First-principles data

## YAg/AlGaN2(10-10)
r²SCAN with HSE06 band edges results
remark: this method failed its lab check
electron barrier: 2.09 eV
hole barrier: 2.10 eV

## amorphous Hf0.6Al0.4O1.8 gate dielectric on SiGe
r²SCAN with hybrid band edges, after melting in r²SCAN results
remark: this method failed its lab check
electron barrier: 2.24 eV
hole barrier: 3.463 eV

## IrSi/6H-SiC(0001)
r²SCAN with HSE06 band edges results
remark: this method failed its lab check
electron barrier: 1.77 eV
hole barrier: 1.14 eV

## Sb(0001)/β-gallia-structured Al2O3(100)
r²SCAN+rVV10 with HSE06 band edges results
electron barrier: 3.09 eV

## amorphous La0.8Ta0.2O1.7 on 4H-SiC
r²SCAN with hybrid band edges results
remark: a learned potential made the glass; this method failed a lab check: barrier for electrons
electron barrier: 0.454 eV

## HfNi2Si2/BeTe(001)
r²SCAN with HSE06 band edges results
remark: this method failed its lab check
electron barrier: 2.28 eV
hole barrier: 0.12 eV

## MoN on O-terminated diamond(111)
r²SCAN with HSE06 band edges results
remark: this method failed its lab check
electron barrier: 3.09 eV
hole barrier: 2.20 eV

## B2 HoRh(110) on cubic KCl(100)
r²SCAN+rVV10 with HSE06 band edges results
remark: this method failed a lab check: a barrier's change between two metals on one substrate; 4f levels left out
electron barrier: 1.03 eV
hole barrier: 5.57 eV

## Fm-3m Ag(111) on P63/mmc BaNiO3(10-10)
r²SCAN+rVV10 with HSE06 band edges results
remark: this method failed a lab check: a barrier's change between two metals on one substrate
electron barrier: 0.49 eV
hole barrier: 2.70 eV

## Rh2Si/Si(001), with Mg segregated at the interface
r²SCAN with HSE06 band edges results
remark: this method failed its lab check
electron barrier: 0.64 eV
hole barrier: 0.48 eV

## fcc Rh(100) on kesterite Cu2ZnGeTe4(001)
r²SCAN+rVV10 with HSE06 band edges results
remark: this method failed a lab check: a barrier's change between two metals on one substrate
electron barrier: 0.09 eV
hole barrier: 0.30 eV

## VIr3/InGaAs2(110)
r²SCAN with HSE06 band edges results
remark: this method failed its lab check
electron barrier: -0.05 eV
hole barrier: 0.57 eV